Q: What does ωB97M-V/SMD//B3LYP-D4 with 12 explicit outer waters plus a DLPNO-CCSD(T) correction found without them give for the substitution step from [MoO$_{3}$(OH)]⁻ to [MoO$_{3}$(C$_{6}$H$_{5}$O)]⁻ in water (C$_{6}$H$_{6}$O consumed, H$_{2}$O released) (ligand, in any protonation state: phenolate) (remark: not checked against measurements, and ωB97M-V/SMD's mean absolute error on binding constants is 1.8 log units)?
A: The log_10 K (25 °C) is 0.5.

Task: estimate the r²SCAN-D4/SMD//B3LYP-D4 with 12 explicit outer waters result for the substitution step from [Sb(OH)$_{6}$]⁻ to [SbF(OH)$_{5}$]⁻ in water (HF consumed, H$_{2}$O released) (remark: not checked against measurements, and ωB97M-V/SMD's mean absolute error on binding constants is 1.8 log units).
Answer: log_10 K (25 °C) 2.5

Q: What does ωB97M-V/SMD//B3LYP-D4 with 12 explicit outer waters give for the aqueous equilibrium [TaO(OH)3(H2O)2] + C4H6O6 ⇌ [Ta(C4H4O6)(OH)3(H2O)] + 2 H2O (ligand, in any protonation state: L-tartrate) (remark: not checked against measurements, and ωB97M-V/SMD's mean absolute error on binding constants is 1.8 log units)?
A: The log_10 K (25 °C) is 6.4 and the ΔG°_rxn(25 °C) is -36.6 kJ/mol.

Q: What does ωB97M-V/SMD//B3LYP-D4 with 12 explicit outer waters give for the exchange equilibrium [Ge(OH)$_{6}$]^2- + HF <=> [GeF(OH)$_{5}$]^2- + H$_{2}$O in aqueous medium (remark: not checked against measurements, and ωB97M-V/SMD's mean absolute error on binding constants is 1.8 log units)?
A: The log_10 K (25 °C) is 6.1 and the ΔG°_rxn(25 °C) is -34.8 kJ/mol.

Task: estimate the ωB97M-V/SMD//B3LYP-D4 with no outer waters and a literature proton hydration energy result for Cl⁻ substitution at [PtCl4(OH)2]²⁻ in water (consuming H⁺ and giving [PtCl5(OH)]²⁻ + H2O) (remark: not checked against measurements, and ωB97M-V/SMD's mean absolute error on binding constants is 8.1 log units).
Answer: log_10 K (25 °C) 11.4 and ΔG°_rxn(25 °C) -65.3 kJ/mol

Q: What does ωB97M-V/SMD//B3LYP-D4 with no outer waters give for the aqueous equilibrium [Zr(OH)4(H2O)2] + C2H8O7P2 ⇌ [Zr(C2H5O7P2)(OH)(H2O)4] + H2O (ligand, in any protonation state: 1-hydroxyethane-1,1-diphosphonate) (remark: not checked against measurements, and ωB97M-V/SMD's mean absolute error on binding constants is 8.1 log units)?
A: The log_10 K (25 °C) is 19.1 and the ΔG°_rxn(25 °C) is -109.0 kJ/mol.

Task: estimate the r²SCAN-D4/SMD//B3LYP-D4 with no outer waters result for the reaction [MoOF$_{2}$(OH)(H$_{2}$O)$_{2}$] + HF ⇌ [MoOF$_{3}$(H$_{2}$O)$_{2}$] + H$_{2}$O in aqueous solution (remark: not checked against measurements, and ωB97M-V/SMD's mean absolute error on binding constants is 8.1 log units; a structure keeps a stray imaginary mode).
Answer: log_10 K (25 °C) 7.2

Task: estimate the ωB97M-V/SMD//B3LYP-D4 with no outer waters result for the aqueous conversion of [TaO(OH)$_{3}$(H$_{2}$O)$_{2}$] and C$_{4}$H$_{4}$O$_{4}$ into [Ta(C$_{4}$H$_{2}$O$_{4}$)(OH)$_{3}$(H$_{2}$O)] with elimination of 2 H$_{2}$O (ligand, in any protonation state: maleate) (remark: not checked against measurements, and ωB97M-V/SMD's mean absolute error on binding constants is 8.1 log units).
Answer: log_10 K (25 °C) 6.6 and ΔG°_rxn(25 °C) -37.6 kJ/mol

Task: estimate the ωB97M-V/SMD//B3LYP-D4 with no outer waters result for complex formation in water (HF + [MoO$_{4}$]²⁻ → [MoO$_{3}$F(OH)]²⁻) (remark: not checked against measurements, and ωB97M-V/SMD's mean absolute error on binding constants is 8.1 log units).
Answer: log_10 K (25 °C) 2.0 and ΔG°_rxn(25 °C) -11.5 kJ/mol

Task: estimate the PBE0-D3(BJ)/SMD//B3LYP-D4 with 12 explicit outer waters result for the complexation of [WO(OH)3(H2O)2] by Cl⁻ in water that consumes H⁺ and yields [WOCl(OH)2(H2O)2] plus H2O (remark: not checked against measurements, and ωB97M-V/SMD's mean absolute error on binding constants is 1.8 log units).
Answer: log_10 K (25 °C) -0.5

Task: estimate the DLPNO-CCSD(T)/CBS//B3LYP-D4 plus ωB97M-V/SMD solvation with no outer waters and a literature proton hydration energy result for the ligand exchange [ZrCl$_{2}$(OH)$_{2}$(H$_{2}$O)$_{2}$] + Cl⁻ + H⁺ ⇌ [ZrCl$_{3}$(OH)(H$_{2}$O)$_{2}$] + H$_{2}$O in water (remark: not checked against measurements, and ωB97M-V/SMD's mean absolute error on binding constants is 8.1 log units).
Answer: log_10 K (25 °C) 7.3

Task: estimate the r²SCAN-D4/SMD//B3LYP-D4 with 12 explicit outer waters result for the aqueous equilibrium [Ge(OH)6]²⁻ + C4H6O6 ⇌ [Ge(C4H3O6)(OH)3]²⁻ + 3 H2O (ligand, in any protonation state: L-tartrate) (remark: not checked against measurements, and ωB97M-V/SMD's mean absolute error on binding constants is 1.8 log units).
Answer: log_10 K (25 °C) 14.9